Calculated properties

clean strained Si(001)-(2×1), ε∥ = +3.0%, neutral Ga atom on Si's site, 2.51 nm² slab cell
functional: r2SCAN+rVV10
remark: a bare dimer is flat rather than buckled in some state; includes a rearrangement of the surface; on this stretched face a flat dimer may be lower; the reference has a trapped carrier, so it depends on that one's depth
mean host–Ga bond length for substitutional Ga in the third atomic layer under a dimer row: 2.58 angstrom
d̄(Ga–host), fourth layer, under-row site: 2.69 angstrom